Calculations on 12.5% Ge-substituted polar orthorhombic ZrO₂ (Pca21) with layer-by-layer dopant filling of adjacent cation planes normal to a (Zr₂₈Ge₄O₆₄ cell relaxed to zero stress, spatially uniform P reversal passing through the tetragonal configuration) with LDA (remark: not checked against measurements) yield a ΔE_sw (switching barrier) of 34.2 meV per formula unit, an energy difference between the reversed and initial states at fixed dopant positions of 3.2 meV per formula unit and a c-axis spontaneous polarization, half the polarization change on switching of 40.5 μC/cm². Calculations on B on Si's site next to In on Si's site in diamond cubic Si (space group Fd-3m) (charge -1, C3v symmetry) with HSE06 at r²SCAN's lattice yield a mean bond length d_B–Si from the defect B to its 3 nearest Si atoms (64-atom host supercell, 1×1×1 k-mesh) of 2.045 Å. Calculations on an O atom (bonded to 2 In and 1 Ga at 1.86 to 2.15 Å) in low-density amorphous InGaZnO₄ (5.53 g/cm³) (quenched structure 3, no defects) with LAK on r²SCAN geometries (remark: such values missed their lab check; a learned potential made the glass; the sign means little, as η is near 1) yield a C_Q(¹⁷O) of 4.57 MHz. Calculations on an O atom (in C6H20HfN3O3Sn; bonded to Sn and Hf; accepting an H bond from O) of the adsorbed product of the step Hf-O-H* + Sn(NMe2)4 → Hf-O-Sn(NMe2)3* + HNMe2 (earlier: HfCl4 binds at O-H and loses Cl as HCl, then H2O replaces the grafted group's Cl with OH, releasing HCl (three times)) on α-cristobalite SiO₂(101) slab with single (Q3) silanols at a coverage of 4.9 nm⁻² (surface coverage 0.61 nm⁻²) with PBEsol ΔSCF on r²SCAN+rVV10 geometries (remark: not checked against measurements; the product may have lower forms) yield an O 1s binding energy shift relative to O bonded to 2 H in gas-phase H₂O of -3.98 eV. Calculations on an O atom (bonded to 2 In and 2 Zn at 2.04 to 2.27 Å) in amorphous In-Zn-O with In:Zn = 1:1 (quenched structure 4, no defects) with r²SCAN (remark: such values missed their lab check; a learned potential made the glass) yield a C_Q(¹⁷O) of -1.87 MHz and an asymmetry parameter of the nuclear quadrupole interaction of 0.79. With PBEsol + Boltzmann transport with a constant mean free path, we obtain for LuAlSi (space group Cmcm) (r²SCAN geometry, a < c < b setting) (remark: the same calculation in r2SCAN missed its lab check; the mean Hall coefficient's sign depends on the scattering that is assumed; so anisotropic that a polycrystal's value can lie far from the mean) an ordinary Hall coefficient for B ∥ a and ω_cτ ≪ 1 at 295 K (R_H < 0 for electrons) of -0.487 ×10⁻¹⁰ m³/C, an ordinary Hall coefficient for B ∥ b and ω_cτ ≪ 1 at 295 K (R_H < 0 for electrons) of -0.347 ×10⁻¹⁰ m³/C, an ordinary weak-field Hall coefficient at 295 K with the field along the c axis (negative for electron-like carriers) of 5.32 ×10⁻¹⁰ m³/C and a directional mean of the ordinary Hall coefficient for ω_cτ ≪ 1 at 295 K (R_H < 0 for electrons) of 1.50 ×10⁻¹⁰ m³/C. With ωB97X-D3(BJ), we obtain for the transition state of the gas-phase ligand exchange Ru(EtCp)2 + Al(CH3)3 → Ru(EtCp)(CH3) + Al(EtCp)(CH3)2 (singlet path, step 1 of 2) an Al–C separation for the bond created by the reaction of 2.34 Å and a MBO(Al–C) for the bond formed during the reaction of 0.40. With PBEsol, we obtain for GaAs (space group F-43m) (in tension along [111], other stresses relaxed) a true stress at 15% tensile strain of 12.8 GPa, a true stress at 16% tensile strain of 12.9 GPa, a true stress at 17.5% tensile strain of 12.7 GPa and a true stress at 20% tensile strain of 11.7 GPa. Calculations on SiMe3(NEt2) adsorbed on amorphous Si2N2O with 1.7 NH2, 3.4 OH and 3.4 NH per nm² (non-dissociative adsorption, θ = 0.85 nm⁻²) with rev-vdW-DF2//r²SCAN+rVV10 (remark: not checked against measurements; one small patch, and a learned potential made the glass; the surface is metastable, as it has a lower form) yield an electronic adsorption energy ΔE_ads, exothermic negative of -0.72 eV. Calculations on the gas-phase ligand-exchange reaction SiF₄ + AlCl₃ → SiClF₃ + AlCl₂F with CCSD(T)//ωB97X-D3(BJ) (remark: not checked against measurements; the saddle lies below the separated products) yield an enthalpy of activation at 298 K (singlet pathway, from separated reactants) of 32.8 kJ mol⁻¹. With PBEsol, we obtain for Al₈Mo₃ (space group C2/m) (remark: not checked against measurements; it has a gap in HSE06, so may be no metal) a Fermi surface area (both spin channels included) of 0.819 Å⁻², a mean Fermi velocity v_F of 2.28 ×10⁵ m/s and a density of states at the Fermi level of 0.0412 states/(eV atom). With r²SCAN, we obtain for Al₀.₆₇Sc₀.₃₃N in the NaCl (B1) structure containing 8.33% lanthanum on the metal sites (σ = 0, single SQS configuration, Al₂₈Sc₁₆La₄N₄₈) (remark: the same calculation in r2SCAN+rVV10 missed its lab check) a ΔE vs. wurtzite (B4) of 255.5 meV per formula unit.